Simulation summary

CsBeNbO4 in F-43m was studied in r2SCAN+rVV10, where its maximum phonon frequency ω_max at the Gamma point (no NAC) equals 984 1/cm, its position of the strongest Raman peak between 120 and 400 cm⁻¹ equals 327 1/cm, its differential Raman cross-section per unit volume of the most intense peak between 120 and 400 cm⁻¹ equals 116.4 10⁻⁹ per cm and steradian, its Raman efficiency summed over all non-longitudinal modes between 120 and 400 cm⁻¹ equals 120.1 10⁻⁹ per cm and steradian and its area of the most intense Raman band in the 120–400 cm⁻¹ range as a percentage of the full-spectrum area equals 44 %.
NaCuAs in P4/nmm, no. 129 was studied in r2SCAN, where its magnetization M equals 0.00 Bohr magnetons per atom.
B4N4H3F3 in R3, no. 146 was studied in r2SCAN+rVV10, where its heat of formation equals -1.55 eV per atom.
ordered In0.5Al0.5Cl2 in I4_1/a, no. 88 was studied in r2SCAN, where its electronic contribution to the dielectric constant from r2SCAN equals 2.99.
Within r2SCAN+D4, averaged at 300 K, Ge2TeI2 in P-3m1, no. 164 is found to have an average hole effective mass of 0.43 mₑ.
Within r2SCAN, Cs2PbP2 in Ibam, no. 72 is found to have a calculated density of 4.51 g/cm³, a formation energy ΔE_cp relative to the most competing phases of 185 meV per atom and an E_coh of 2.54 eV per atom.
Within r2SCAN, SnIF in P3m1, no. 156 is found to have a V/N of 26.0 Å3/atom.
glaserite-type K1.5Na0.5SeO4 in P-3m1, no. 164 was studied in r2SCAN, of the electrons alone, at long wavelengths, where its birefringence Δn equals 0.022 and its n equals 1.570.
Li5Ti3Ge2B5O20 in C2, no. 5 was studied in r2SCAN, where its heat of formation equals -2.59 eV per atom.
ordered LiRhSe1.5S0.5 in P3m1, no. 156 was studied in r2SCANh, where its magnetization M equals 0.00 Bohr magnetons per atom.
Within r2SCAN, Li3Tl5Sb in P63/mcm is found to have a bandwidth of hyperbolic dispersion of 0.00 eV, a C* of 1, a color coordinate L* of 88, an a* value of 0.00, a CIELAB b* of 1 and a lowest principal plasma energy of 4.31 eV.
Mg3ZnO4 in Pm-3m was studied in r2SCAN, where its calculated density equals 4.46 g/cm³, its formation energy ΔE_cp relative to the most competing phases equals 22 meV per atom and its E_coh equals 4.86 eV per atom.
YSBr in Pmmn, no. 59 was studied in r2SCAN+rVV10, where its calculated E_gap equals 3.22 eV.
CaSn in Cmmm, no. 65 was studied in PBEsol, where its modulus of elasticity in shear equals 26 GPa and its Young's modulus of elasticity equals 65 GPa.
Within r2SCAN+rVV10, YbBi2 in Cmcm, no. 63 is found to have a magnetization M of 0.00 Bohr magnetons per atom.
LiIn2SbS2 in I-4m2, no. 119 was studied in r2SCAN, where its magnetization M equals 0.00 Bohr magnetons per atom.